Computed values

niobium trialuminide [I4/mmm] (tI8 D0₂₂, shear loading on (001) toward [010], all other stresses relaxed) was studied in r2SCAN, where its relative volume change at 1.4% shear strain equals 0.0 %, its relative volume change at 3.5% shear strain equals 0.1 %, its relative volume change at 7% shear strain equals 0.4 %, its relative volume change at 10.5% shear strain equals 1.0 %, its relative volume change at 14% shear strain equals 1.7 % and its relative volume change at 17.5% shear strain equals 2.6 %.